1. Li2TaNbO6 in Amm2: DFT-PBEsol static k value 9.2
2. Li3Ag(110) in Fm-3m, 11.3 Å thick layer: DFT-PBEsol workfunction 3.31 eV
3. ZrSSe in R3m: PBE+D3(BJ) cell volume per atom 22.9 Å3/atom
4. TiAlSi in Fdd2: PET-OMat-S (machine-learned potential) cell volume per atom 15.3 Å3/atom
5. Cd3HgZnSe5 in P1, Bi at the Se position (Bi(Se)) (site 4 of 6), sublattice concentration 1/20: DFT-PBEsol (remark: doubtful) total spin magnetic moment of the cell 0.308 Bohr magnetons, maximum local spin moment 0.037 Bohr magnetons
6. Ge5Si2C in P3m1, (11-20) surface, 3.8 Å film: DFT-PBEsol electron affinity χ 4.39 eV
7. PbFCl-type ZrOS, neutral interstitial H atom (H(i)), 48-site supercell: DFT-PBE theoretical largest energy gap near the Fermi level 0.813 eV, theoretical energy of the lowest unoccupied state relative to the highest occupied state 0.000 eV
8. Al4TaNb3O16 in Immm, Ge at the Al position (Ge(Al)) (site 1 of 2), sublattice concentration 1/4: HSEsol theoretical largest energy gap near the Fermi level 1.507 eV, theoretical energy of the lowest unoccupied state relative to the highest occupied state 1.014 eV, total spin magnetic moment of the cell 0.988 Bohr magnetons, maximum local spin moment 0.410 Bohr magnetons
9. SnGeBi2Sb2Te8 in Cm: PBE+D3(BJ) formation energy -0.17 eV per atom
10. diamond cubic Si, Bi substitutional (Bi(Si)), sublattice concentration 1/32: DFT-PBEsol energy of substitution 1.48 eV
11. Li2GaAlO4(010) in C2/m, 5.8 Å thick layer: DFT-PBE ionization potential (IP) 6.28 eV
12. Al2CS in R3m: DFT-PBE (remark: without LO-TO splitting) highest optical phonon frequency at Γ 719 cm-1
13. Hf2TiS6 in C2/m, sheet, 2 layers: PET-OMat-S+D3(BJ) (machine-learned potential) cleaving energy 0.44 J/m^2
14. SbGaSe2Te in R3m, Bi at the Sb position (Bi(Sb)), sublattice concentration 1/7: PBE+D3 density of electronic states g(E) within roughly 0.4 eV on either side of the Fermi level 0.183 states/eV per atom
15. TaWS2Se2 in P3m1, neutral W antisite on the Se site (W(Se)) (next to 3 W), 24-site supercell: TPSS density of electronic states g(E) within roughly 0.4 eV on either side of the Fermi level 0.486 states/eV per atom
16. B1 PbSe(110), 4.4 Å thick layer: DFT (LDA) surface energy σ 0.35 J/m^2
17. In3P2As(100) in I4/mmm, 3.9 Å thick layer: DFT-PBEsol surface energy σ 0.57 J/m^2
18. W in Im-3m, (110) surface, 9.0 Å film: optB88-vdW workfunction 5.05 eV; vs measured: work function 5 eV (single crystal, (110) face, thermionic emission)
19. Al4P3As(010) in Cm, 7.8 Å thick layer: PBE+D3(BJ) ionization potential (IP) 5.67 eV
20. Ga6SeS5, Cd at the Ga position (Cd(Ga)) (site 3 of 6) in a sheet, sublattice concentration 1/18: HSEsol (remark: doubtful) ionization potential (IP) 6.56 eV
21. WTiN2 in P-3m1, neutral N vacancy (V(N)), 36-site supercell: DFT-PBE density of electronic states g(E) within roughly 0.4 eV on either side of the Fermi level 0.358 states/eV per atom
22. rutile-type CaBr2(001) in P42/mnm, 8.8 Å thick layer: DFT (r2SCAN) electron affinity χ 1.88 eV
23. Ni2GeSi in Pmc21: DFT-PBEsol minimum optical phonon frequency ω_min at the Γ point (imaginary modes negative) 125.4 cm-1
24. In4GaSb5(100) in Imm2, 4.6 Å thick layer: DFT (r2SCAN) theoretical minimum direct energy gap 1.424 eV; vs measured: bulk Ga0.2In0.8Sb (alloy, F-43m): band gap 0.23 eV (polycrystal, 300 K, electrical and optical)